When the Se_O defect in monoclinic ZnGaInO4 (space group P2/m) (with an ordered cation distribution, O site with local environment 1 Ga + 3 In, mean neighbour distance 2.15 Å, net spin moment 1 μB when the charge is +1 and 0 μB when it is 0, in a metastable geometry when it is +1) is calculated with DD-r2SCAN (remark: one charge is never the lowest (negative U); such barriers missed their lab check, and real ones can be far lower), the classical barrier for electron capture at charge state +1 (configuration-coordinate diagram) is 0.58 eV, the Marcus electron-capture barrier, q = +1 is 0.97 eV and the Marcus-theory energy barrier to hole capture, initial charge 0 is 0.05 eV.
We ran HISS on the Fe_i defect in α-quartz SiO2 (space group P3221) (μ_tot(q = +1) = 3 μB, μ_tot(q = 0) = 4 μB, q = +1 in a metastable atomic configuration) (remark: the carrier changes its orbital on the way; one vibration describes it poorly; from an extrapolated curve; such barriers missed their lab check, and real ones can be far lower) and found that its classical barrier for electron capture at charge state +1 (configuration-coordinate diagram) is 0.30 eV, its Marcus electron-capture barrier, q = +1 is 0.17 eV and its Marcus-theory energy barrier to hole capture, initial charge 0 is 1.10 eV.
We ran HISS on the Os_Al defect in alpha-Al2O3 (space group R-3c) (total magnetization (μB): 1 for q = 0, 0 for q = -1) (remark: such barriers missed their lab check, and real ones can be far lower) and found that its classical barrier for electron capture at charge state 0 (configuration-coordinate diagram) is 1.74 eV and its Marcus electron-capture barrier, q = 0 is 1.51 eV.
We ran HSE06 on the Co_Zr defect in baddeleyite (ZrO2) (total magnetization (μB): 4 for q = -1, 3 for q = -2) (remark: such barriers missed their lab check, and real ones can be far lower) and found that its classical barrier for electron capture at charge state -1 (configuration-coordinate diagram) is 1.24 eV and its Marcus electron-capture barrier, q = -1 is 1.26 eV.
When the Va_Hf defect in tetragonal HfSiO4 (space group I41/amd) (total magnetization (μB): 0 for q = -2, 1 for q = -3) is calculated with HISS (remark: a lower electronic state was found; one charge is never the lowest (negative U); one vibration describes it poorly; such barriers missed their lab check, and real ones can be far lower), the classical barrier for electron capture at charge state -2 (configuration-coordinate diagram) is 0.00 eV, the Marcus electron-capture barrier, q = -2 is 0.05 eV, the classical barrier for hole capture at charge state -3 (configuration-coordinate diagram) is 0.29 eV and the Marcus-theory energy barrier to hole capture, initial charge -3 is 0.14 eV.
When the Ir_i defect in 4H-SiC (μ_tot(q = +2) = 1 μB, μ_tot(q = +1) = 0 μB, q = +1 in a metastable atomic configuration) is calculated with HSE06 (remark: one charge is never the lowest (negative U); a lower electronic state was found; such barriers missed their lab check, and real ones can be far lower), the classical barrier for hole capture at charge state +1 (configuration-coordinate diagram) is 0.51 eV and the Marcus-theory energy barrier to hole capture, initial charge +1 is 0.28 eV.
We ran DD-r2SCAN on Au on Ge's site in diamond-cubic Ge (space group Fd-3m) (net spin 1 μB at charge 0 and 0 μB at charge -1) (remark: the spin is unsure; from an extrapolated curve; such barriers missed their lab check, and real ones can be far lower) and found that its classical barrier for electron capture at charge state 0 (configuration-coordinate diagram) is 0.37 eV and its classical barrier for hole capture at charge state -1 (configuration-coordinate diagram) is 0.45 eV.
When the Va_O defect in sinoite (Si2N2O) (total magnetization (μB): 1 for q = -1, 0 for q = -2) is calculated with HSE06 (remark: a lower electronic state was found; such barriers missed their lab check, and real ones can be far lower), the classical barrier for electron capture at charge state -1 (configuration-coordinate diagram) is 0.18 eV and the Marcus electron-capture barrier, q = -1 is 0.19 eV.